PBE0 run on CdHgZn2Te4 (P-42m, #111) finished: bulk modulus B0 = 44 GPa
PET-OMAD-S (machine-learned potential) run on Ba3Mg2ZnCu6 (C2/m) finished: bulk modulus B0 = 38 GPa